First-principles data

epsilon-ZrH2 (space group I4/mmm, #139) by TPSS => electronic density of states near the Fermi level (within about 0.4 eV) 0.243 states/eV per atom
δ′-NbN(10-10) slab (space group P63/mmc, #194), t_film = 7.7 Å by DFT (PBEsol) => work function 3.66 eV [lab value: NbN (phase not stated): work function = 3.92 eV]
ordered Si0.5Ge0.5 (space group P3m1, #156), C substituting for Ge (site 3 of 6), sublattice concentration 1/18 by DFT-LDA => ΔE_sub 1.26 eV
Ba3N (space group P-31m), neutral N vacancy, 24-atom cell, Ba-rich by AM05 (remark: doubtful: it includes the strain energy of another functional's geometry) => E_form 1.10 eV
AlLiS2 (space group I-42d, #122) by DFT (PBE) => bulk modulus B 47 GPa
CuZr2 (space group C2/m), (110) surface, 9.0 Å film by PET-OMat-S (machine-learned potential) => surface energy γ 1.62 J/m²
In4AsN3 (space group P-43m, #215) by r²SCAN+rVV10 => V/N 18.2 Å³/atom
NiPt2(0001) slab (space group P-3m1, #164), t_film = 6.5 Å by SevenNet-l3i5 (machine-learned potential) => surface energy γ 1.06 J/m²
TaVNb2O10 (space group P1) by r2SCAN meta-GGA (remark: doubtful: it includes the strain energy of another functional's geometry) => E_mix (ref. TaNbO5 and VNbO5, both Cm) 16.52 meV/atom
ordered Sn0.5Ge1.5SiN4 (space group Pm, #6), neutral N-site vacancy (site 4 of 8), pure-element reservoirs, 28-atom supercell by r²SCAN+D3(BJ)-ATM => E_form 4.32 eV
GeSSe (space group P-3m1, #164), In substituting for Ge (next to 6 Se), doped with 4.17% indium by r²SCAN+D3(BJ) => a-axis lattice constant 3.506 Å, unit-cell parameter c 12.07 Å, ⟨d_NN⟩ (dopant site, 6-fold coordination) 2.670 Å, lattice volume change on a per-atom basis 0.733 %
ordered ZnS0.75Se0.25 (space group P3m1, #156) by DFT (PBEsol) => a-axis lattice constant 3.831 Å, unit-cell parameter c 12.56 Å
4H-SnS2 (space group P63mc, #186), 2D sheet, 4 monolayers by PBE+D3 (remark: doubtful) => ionization energy 6.61 eV [lab value: SnS2 (P-3m1): ionisation energy = 6.54 eV]
Mg5Li (space group P-62m, #189) by r2SCAN meta-GGA => electronic density of states near the Fermi level (within about 0.4 eV) 0.327 states/eV per atom
Sn3Mn6YSiGe2 (space group P-6m2, #187) by r2SCAN meta-GGA (remark: doubtful: it includes the strain energy of another functional's geometry) => E_mix (ref. YMn6Sn4Ge2 and YMn6Si4Ge2, both P6/mmm) 42.26 meV/atom
MgO (space group F-43m, #216) by PBE+D3(BJ) => Γ-point frequency of the computational cell's topmost phonon branch 534.1 cm^-1